Calculated properties

We ran MS1 on rubidium mercury fluoride (Rb2HgF6) [#225] (uniaxial [001] strain of +1.6%) (remark: doubtful: the average over energy may be far from the value at the Fermi level itself, and can even change the other way) and found that its density of electronic states g(E) within roughly 0.2 eV on either side of the Fermi level is 0.947 states/eV per atom.
We ran MS-B86bl on Ga5N4Sb [#160] (+1% (0001) biaxial strain) and found that its density of electronic states g(E) within roughly 0.2 eV on either side of the Fermi level is 0.132 states/eV per atom.
When Mo4AuGeC2 [#187] is calculated with PBEsol, the density of electronic states g(E) within roughly 0.2 eV on either side of the Fermi level is 0.569 states/eV per atom.
We ran HSE06 on intermetallic PtAg3 [#221] (remark: doubtful) and found that its density of electronic states g(E) within roughly 0.2 eV on either side of the Fermi level is 0.248 states/eV per atom.